First-principles data

With HSE06 hybrid DFT, we obtain for Ti4Ga3 (Cmmm, No. 65) a calculated band gap of 0.00 eV. With DFT (PBEsol), we obtain for V2Mn3Al (P4/mmm) a shear sound speed (polycrystalline) of 3.853 km/s and a Debye temperature from elastic constants of 563.5 K. With PBEsol+D3(BJ), we obtain for the (110) surface of MgSiO3 post-perovskite (Cmcm) (10.3 Å film) (remark: doubtful: it includes the strain energy of another functional's geometry) a γ_surf of 2.37 J m-2. Calculations on neutral I on the As site (I_As) in Cd4AsSe2I (I-42m, No. 121) (32-atom supercell) with r2SCAN meta-GGA yield a mean radial shift ⟨Δr⟩ of the defect's first neighbours (negative if inward) of 0.458 Å and a greatest distance moved by any host atom of 0.461 Å. Calculations on Ba2SrCaTe4 (P2/m, No. 10) with HSE06 hybrid DFT yield a calculated band gap of 2.28 eV. With HSE06 hybrid DFT, we obtain for the (101) surface of Lu2MoO6 (I-42m) (3.9 Å film) a γ_surf of 0.57 J m-2. With r2SCAN meta-GGA, we obtain for barium pyrovanadate (C2/m, No. 12) a directional harmonic mean hole mass ⟨1/m_h*⟩⁻¹ of 2.862 m0. Calculations on Co2Ge (Pnma) with r2SCAN meta-GGA yield a near-Fermi-level density of states (DOS, window half-width ≈ 0.4 eV) of 0.767 states/eV per atom, a spin polarization P close to the Fermi level of -44.20 % and a highest spin magnetic moment among all atomic sites of 1.199 Bohr magnetons.